formula	space group	system	theory	remark	E_form [eV/atom]
monoclinic C16H8Br2N2O2	#14	-	rVV10	-	-0.2
SnSiO4	R3m	-	HSE06 hybrid DFT	-	-2.1
monoclinic KNaCu2S2	#8	ordering with Cm symmetry, 64% of pairs unlike	PET-OMat-S (machine-learned potential)	-	-0.7
Y3Sb2Te	P-3m1	-	TPSS	doubtful: it includes the strain energy of another functional's geometry	-1.3
cubic NiAgAs	#216	-	mBEEF	-	0.0
triclinic SrLa2Al2Ge4	#1	atomic ordering with P1 symmetry	DFT (PBEsol)	-	-0.6
monoclinic Mg2Zr3O8	#12	-	DFT (PBEsol)	-	-3.2
rhombohedral TaMo3O8	#148	-	DFT (PBEsol)	-	-1.9
orthorhombic ordered In0.875Al0.125P	#38	-	DFT (PBEsol)	-	-0.2
monoclinic NaLi3H4Se4	#3	-	DFT-LDA	doubtful: it includes the strain energy of another functional's geometry	-0.6
orthorhombic LiAgScAlSe4	#39	-	DFT (PBEsol)	-	-0.9
UPd2Ge2	I4/mmm	-	r2SCAN meta-GGA	-	-0.6
tetragonal W2RuAg	#123	-	PET-OMat-S (machine-learned potential)	-	0.4
tetragonal Cs3InF6	#139	-	SevenNet-l3i5+D3(BJ) (machine-learned potential)	-	-2.8
tetragonal Pb2SnSiAs4	#82	-	PET-MAD-S 1.6 (machine-learned potential)	-	0.0
tetragonal CaPb2Te3	#139	-	HSE06 hybrid DFT	-	-0.9
trigonal Ge5Si10C	#156	-	vdW-DF2	doubtful: it includes the strain energy of another functional's geometry	0.2
orthorhombic SrAgAs	#71	-	rSCAN	doubtful: it includes the strain energy of another functional's geometry	-0.7
orthorhombic Cu2Se3	#71	-	TM	doubtful: it includes the strain energy of another functional's geometry	0.1
orthorhombic NaKMg2BiSb	#39	-	optPBE-vdW	-	-0.5
tetragonal FeCo5Zn2	#139	-	DFT (PBEsol)	-	0.0
orthorhombic Pb3SnS3Te	#38	-	SCAN+rVV10	doubtful: it includes the strain energy of another functional's geometry	-0.5
Sr2Al2Se5	Ima2	-	PET-OMAD-S (machine-learned potential)	-	-1.3
orthorhombic CdHg2Se3	#22	-	DFT (PBEsol)	-	-0.1